Simulation summary

r2SCAN predicts that AgZnAl (#156) has a spectral extent of optical hyperbolicity of 0.00 eV and an average interband ε₂ between 800 and 2500 nm of 61.